Computed values

CsCl-type TiCo / r²SCAN / Ti phonon band center 235 cm^-1 / Co phonon band center 182 cm^-1